Calculated properties

CuVAl (I4mm, no. 107) | LDA | calculated band gap 0.00 eV
ZrTaV2O6 (R3) | r2SCAN | density 6.802 g/cc | avg. NN distance rNN 2.052 Å | lattice parameter along the a axis 5.229 Å | cell parameter along the c axis 14.54 Å | average distance from the Zr site to its 6 nearest neighbors 2.140 Å